Calculated properties

| formula | symmetry | system | method | Seebeck coefficient at 300 K (doping 1e+18 per cm³) [μV/K] | Seebeck coefficient at 300 K (doping 1e+19 per cm³) [μV/K] | Seebeck coefficient at 300 K (doping 1e+20 per cm³) [μV/K] |
|---|---|---|---|---|---|---|
| Cu2BeSnSe4 | I-4 | electrons | HSE06 + spin-orbit coupling | -264 | -132 | -72 |